an extra Cu atom in amorphous SiO2, charge +2, Fermi level at mid-gap, mean over cells' lowest sites by r²SCAN+rVV10 on r²SCAN geometries (remark: not checked against measurements; a learned potential made the glass) -> solution energy referenced to bulk Cu 4.81 eV, E_sol (ref. free Cu atom) 0.68 eV
C in place of one Al atom in the top plane of the Al-terminated RuAl(100) surface, C relaxes off the site by rev-vdW-DF2 -> Δz of C from the topmost clean-surface atoms (positive outward) -0.90 Å, shift of C from its lattice site 0.90 Å, C–Ru NN distance 2.03 Å, C–Al NN distance 2.12 Å, Bader charge on C -0.92 e, maximum host-atom displacement 0.20 Å
Zr2CS MAX phase (P63/mmc), r2SCAN structure by LAK -> G/A (ballistic) across (0001) 0.168 ×10¹⁵ S/m², G/A (ballistic) across (10-10) 0.289 ×10¹⁵ S/m², G/A (ballistic) across (11-20) 0.287 ×10¹⁵ S/m², G/A (ballistic) across (10-11) 0.286 ×10¹⁵ S/m²
ZnO (wurtzite), Be content 4.17% of cation sites, zero stress, one Zn46Be2O48 special quasirandom structure (SQS) by HSE06 hybrid DFT (remark: the same calculation in r2SCAN+rVV10 missed its lab check) -> ε∞ (E ⊥ c) 3.69, ε∞ (E ∥ c) 3.75
Sr-site-substituted SrTiO3 in the perovskite structure (4 Ca per 8 f.u.), one quasi-random cell, (001) film at +3% biaxial strain, space group Pm by r²SCAN+rVV10 (remark: not checked against measurements; for one orientation of the dopants) -> VBM O fraction 0.98, Ti contribution to the conduction band minimum 0.90, O contribution to the conduction band minimum 0.08
Ni(CH2CHCH2)2 + HCOOH → Ni(CH2CHCH2)(HCOO) + CH3CHCH2 TS (protolysis, gas phase), on the singlet surface by ωB97X-D3(BJ) -> d(Ni–C) of the breaking bond 1.95 Å, breaking-bond Ni-C MBO 1.58, d(H–O) of the breaking bond 1.34 Å, breaking-bond H-O MBO 0.36, interatomic distance R(Ni-O) of the incipient bond 2.11 Å, Mayer bond order of the developing nickel–oxygen bond 0.36
c-BN, O at the N position by HSE06 hybrid DFT (remark: a lower state may be missing; the host's gap may be too narrow; this method missed its lab check) -> charge-state transition level (-/+) referenced to the VBM 5.39 eV, charge-state transition level (-/+) under the CBM 0.40 eV
aqueous Si(OH)F2-OSiH3 + F⁻ reaction (Si–O cleavage, SiO2 cluster model), explicit solvation by 6 further H2O, 1 mol dm⁻³ etchant, by an associative mechanism by B3LYP-D4/C-PCM (remark: this method missed its lab check) -> ΔG at 25 °C from the lower to the upper of the two points defining the ωB97M-V barrier 50.8 kJ mol⁻¹
wurtzite Al0.67Sc0.33N with Zn on 18.8% of the cation sites and compensating vacancies on 6.25% of the N sites, stress-free, one quasi-random Al23Sc16Zn9N45 cell by HSE06 hybrid DFT (remark: this method missed its lab check) -> calculated VBM–CBM gap (counting any defect levels) 2.3 eV
second intermediate formed during Si–N scission of the Si3N4 model cluster Si(NH2)3-NHSiH3 by H2F3⁻ in water, 3 further explicit waters, etchant at 1 mol/L, associative path; at this point: adduct by ωB97M-V/SMD//B3LYP-D4 -> Wiberg bond order (WBO) of the silicon–nitrogen bond to the leaving group 0.53, IAO partial charge of the central Si 1.77 e, leaving-nitrogen IAO charge -0.99 e, new-bond Si–F Wiberg index 0.48
amorphous SiO2 with 4.1 OH per nm², MoO2Cl2 adsorbed on a full inhibitor layer of CF3COOH (bound by CF3COOH + OH* → C2O2F3* + H2O; 3.4 per nm²), less one molecule per cell,, 1.45 nm² cell by transition-state theory on rev-vdW-DF2//r²SCAN+rVV10 (remark: not checked against measurements; one patch of a glass that a learned potential made; the slab has a lower form; with estimated vibrations) -> base-10 logarithm of the rate constant for desorption of the intact molecule in s⁻¹ at 250 °C 12.4
SiCl4/c-TaN(100), clean surface, distorted, not dissociated, surface concentration 0.65E14 cm-2 by rev-vdW-DF2 (remark: partly dissociated, with a bond stretched by over 18%; the thin slab distorts; the surface is metastable, as it has a lower form; at best metastable, as a reacted form is lower in r2SCAN+rVV10) -> shortest bond length between an Cl atom of the adsorbate and an Ta atom of the surface 2.50 Å